A Zn atom (bonded to 5 O; to 4 O without the defect; 2.38 Å from the defect) at an O vacancy holding two H (charge +2; as one H on metal and a hydroxyl; the missing O was bonded to 2 In, 1 Ga and 1 Zn; nearest metals Zn at 2.0 Å, Ga at 2.1 Å, In at 2.6 Å, In at 2.7 Å and Ga at 3.3 Å) in low-density a-InGaZnO₄ (ρ = 4.75 g/cm³) was studied in HSE06 on r2SCAN geometries (remark: such values missed their lab check; a learned potential made the glass), where its QCC C_Q for Zn-67 equals -21.2 MHz.
Within rev-vdW-DF2//r2SCAN+rVV10, the reaction CH3O3S* + H2 → MeSO3H + H* at a full inhibitor layer of methanesulfonic acid (bound by MeSO3H + OH* → CH3SO3* + H2O; 3.4 per nm²) on amorphous SiO2 with 4.1 OH per nm² (1.45 nm² cell) (remark: r2SCAN+rVV10 missed its lab check on layers' densities and losses; one patch of a glass that a learned potential made; the slab has a lower form) is found to have an activation energy Ea referenced to the adsorbed state of 1.73 eV, a ΔETS (vs. separated reactants) of 1.63 eV, a reaction energy from the separated reactants to the adsorbed products of 0.47 eV, a ΔE_rxn (separated reactants → separated products) of 1.16 eV and a desorption energy E_des of the gas-phase product of 0.68 eV.